- La2CoGa6 (space group #225): r2SCAN bulk modulus 77 GPa
- CrRuTe3 (space group #12): r2SCAN+rVV10 density 7.73 g/cm³, energy above competing phases 106 meV/atom, cohesive energy 3.90 eV/atom, states at Fermi level 0.27 per eV per atom